Formula & Symmetry & Method & Result \\
\hline
CuCoZrS4 & Imma & r²SCAN & hole mass (along a) 0.60 m_e; hole mass (along b) 1.2 m_e; hole mass (along c) 1.3 m_e \\
BiFS & P6$_{3}$/mmc & r²SCAN & hole mass (in the ab plane) 1.0 m_e; hole mass (along c) 2.5 m_e \\
argyrodite-type Ag$_{7}$S$_{6}$Ta & Pc & r²SCAN & hole mass (along b) 0.66 m_e; hole mass (at 4° from a) 1.5 m_e; hole mass (at 4° from the normal to the ab plane) 6.0 m_e \\
F$_{6}$MgSnV & P$\bar{3}$1c & r2SCAN+U & hole mass (in the ab plane) 24 m_e; hole mass (along c) 17 m_e \\
TlBa3US6 & R-3c & r2SCAN+rVV10 & hole mass (in the ab plane) 14 m_e; hole mass (along c) 1.2 m_e \\
BaCr$_{2}$O$_{14}$P$_{4}$ & P$\bar{1}$ & r2SCAN+U & hole mass (along a) 5.6 m_e \\
gold(II) fluoride & I4/mcm & r²SCAN & hole mass (in the ab plane) 3.2 m_e; hole mass (along c) 5.6 m_e \\
erbium ultraphosphate & Pnma & r²SCAN & hole mass (along a) 7.8 m_e; hole mass (along c) 15 m_e; hole mass (along b) 22 m_e \\
NaEuCr2O8 & I-4m2 & r²SCAN & hole mass (in the ab plane) 31 m_e; hole mass (along c) 27 m_e \\
C$_{15}$H$_{18}$O$_{5}$S$_{2}$ & Cc & r2SCAN+rVV10 & hole mass (at 2° from a) 8.4 m_e \\
Gd3InS6 & Pnnm & r²SCAN & hole mass (along b) 1.1 m_e; hole mass (along c) 2.1 m_e; hole mass (along a) 2.5 m_e \\
F$_{5}$SbZn & P2$_{1}$/c & r²SCAN & hole mass (at 14° from c) 1.6 m_e; hole mass (along b) 4.8 m_e; hole mass (at 14° from the normal to the bc plane) 7.9 m_e \\
BaZnSe2 & Pmc21 & r2SCAN+rVV10 & hole mass (along c) 0.48 m_e; hole mass (along a) 2.6 m_e; hole mass (along b) 3.5 m_e \\
H$_{3}$LiS$_{2}$ & C2/m & r2SCAN+rVV10 & hole mass (at 19° from the normal to the bc plane) 1.1 m_e; hole mass (along b) 1.3 m_e; hole mass (at 19° from c) 19 m_e \\
AuNaPaTe$_{3}$ & P2$_{1}$/m & r2SCAN+rVV10 & hole mass (at 4° from [101]) 12 m_e; hole mass (along b) 46 m_e \\
HI$_{2}$Np & Cm & r2SCAN+rVV10 & hole mass (along a) 8.9 m_e; hole mass (along b) 20 m_e \\
BeBr$_{6}$GeRb$_{2}$ & R3 & r2SCAN+rVV10 & hole mass (in the ab plane) 2.4 m_e; hole mass (along c) 2.0 m_e \\
Rb2SrCd2S4 & C2/m & r2SCAN+rVV10 & hole mass (along c) 0.53 m_e; hole mass (along b) 3.6 m_e; hole mass (normal to the bc plane) 12 m_e \\
K$_{4}$O$_{8}$RuSc$_{3}$ & R$\bar{3}$m & r²SCAN & hole mass (in the ab plane) 4.0 m_e; hole mass (along c) 29 m_e \\
Br$_{6}$IrTl & C2/m & r2SCAN+rVV10 & hole mass (at 11° from [10−1]) 1.0 m_e; hole mass (along b) 1.7 m_e; hole mass (at 2° from [101]) 7.5 m_e \\
Ruddlesden–Popper O$_{7}$Sr$_{3}$Ti$_{2}$ & I4/mmm & r²SCAN & hole mass (in the ab plane) 3.0 m_e; hole mass (along c) 1.5 m_e \\
C8H16N2O8S2 & P-1 & r2SCAN+rVV10 & hole mass (at 3° from a) 6.8 m_e; hole mass (at 24° from [01−1]) 44 m_e \\
K2ReOCl5 & Pnma & r2SCAN+rVV10 & hole mass (along b) 2.8 m_e; hole mass (along a) 30 m_e \\
C$_{11}$H$_{10}$N$_{2}$O$_{2}$ & P2$_{1}$ & r2SCAN+rVV10 & hole mass (along b) 3.6 m_e; hole mass (along a) 9.3 m_e \\